PET-OMat-S (machine-learned potential) gives ordered Cd₀.₅Zn₀.₅Te (space group R3m, #160) a wavenumber of the lowest-lying optical phonon at the Brillouin zone centre (negative if imaginary) of 32.66 cm⁻¹.

PBE gives rock-salt ScN (space group Fm3̄m, #225) (+2% biaxial strain in the (111) plane) a wavenumber of the lowest-lying optical phonon at the Brillouin zone centre (negative if imaginary) of 243.2 cm⁻¹.

r²SCAN predicts that TaTiC₂ (space group Pmmn, #59) has a wavenumber of the lowest-lying optical phonon at the Brillouin zone centre (negative if imaginary) of 121.3 cm⁻¹.

MACE-MPA-0 (machine-learned potential) predicts that Ti3C2Ge (space group P63/mmc) (+1.5% biaxial strain in the (0001) plane) has a wavenumber of the lowest-lying optical phonon at the Brillouin zone centre (negative if imaginary) of 74.51 cm⁻¹.

PBE+D3(BJ) gives ordered In₀.₅Ga₀.₅O (space group P6̄m2, #187) a wavenumber of the lowest-lying optical phonon at the Brillouin zone centre (negative if imaginary) of 47.03 cm⁻¹.

PBEsol predicts that NiRuSi₂ (space group P4/mmm, #123) (at 6 GPa) has a wavenumber of the lowest-lying optical phonon at the Brillouin zone centre (negative if imaginary) of 137.4 cm⁻¹.

PBEsol+U gives AlInZnO₄ (space group R3m, #160) a wavenumber of the lowest-lying optical phonon at the Brillouin zone centre (negative if imaginary) of 94.45 cm⁻¹.

PBEsol gives SnInTe₂ (space group P4/mmm, #123) (+1% biaxial strain in the (001) plane) a wavenumber of the lowest-lying optical phonon at the Brillouin zone centre (negative if imaginary) of 29.29 cm⁻¹.

SevenNet-0 (machine-learned potential) gives Zr10Al3As3 (space group P-62m) a wavenumber of the lowest-lying optical phonon at the Brillouin zone centre (negative if imaginary) of 53.12 cm⁻¹.

rigid-ion Morse (force field) predicts that α-AlLiO₂ (+2% biaxial strain in the (0001) plane, other dimensions held) has a wavenumber of the lowest-lying optical phonon at the Brillouin zone centre (negative if imaginary) of 260.2 cm⁻¹.

EAM (force field) gives CuFe (space group P4/mmm, #123) (remark: doubtful: it relaxed to a cell whose proportions differ from the given one's by over 8%) a wavenumber of the lowest-lying optical phonon at the Brillouin zone centre (negative if imaginary) of 86.74 cm⁻¹.

PET-MAD-S 1.6 (machine-learned potential) gives AlB2-type YB₂ (space group P6/mmm, #191) (-2% biaxial strain in the (0001) plane) a wavenumber of the lowest-lying optical phonon at the Brillouin zone centre (negative if imaginary) of 320.8 cm⁻¹.

PBE gives ordered Mg₀.₅Zn₀.₅O (space group Pmn2₁, #31) (-2.4% uniaxial strain along [001]) a wavenumber of the lowest-lying optical phonon at the Brillouin zone centre (negative if imaginary) of 76.02 cm⁻¹.

PBEsol gives L10 NiFe (-1% biaxial strain in the (001) plane) a wavenumber of the lowest-lying optical phonon at the Brillouin zone centre (negative if imaginary) of 211.3 cm⁻¹.

r²SCAN predicts that ordered In₀.₅Ga₀.₅P (space group P3m1, #156) (-4.5% biaxial strain in the (0001) plane) has a wavenumber of the lowest-lying optical phonon at the Brillouin zone centre (negative if imaginary) of 44.12 cm⁻¹.

PBE gives a freestanding sheet of ordered In₀.₅Ga₀.₅S₀.₅Se₀.₅ (+0.75% biaxial strain in its plane) a wavenumber of the lowest-lying optical phonon at the Brillouin zone centre (negative if imaginary) of 50.74 cm⁻¹.